## diamond cubic Si (Fd-3m), interstitial Hf, charge 0, spin 1, about C3v symmetry, nucleus: Si with 4 Si at 2.34 to 2.46 Å and 1 Hf at 2.77 Å, 2.77 Å from the atom with the most spin, mean of 3 alike
HSE06 results
remark: the ground state is unsure; sensitive to the k-mesh
Voronoi spin population of the atom: 0.122 electrons
net s-electron spin within the atom's projector augmented-wave sphere: 0.001 electrons
PAW-sphere p spin population of the atom: 0.035 electrons
atomic d spin population ρd (PAW sphere): 0.002 electrons